Computed values

crystal, symmetry, system, theory, γ_surf [J/m²]
Ni2InO4, Fd-3m, (210) surface, r²SCAN, 1.38